Computed values

MoCsBr4 [P21/c], temperature: 200
functional: DFT-r2SCAN
share of the heat-carrying phonons' scattering that is by four-phonon collisions at 200 K by the Boltzmann equation in r2SCAN: 16.4 %
free path beyond which half of the heat is carried at 200 K by the Boltzmann equation in r2SCAN: 5.1 nm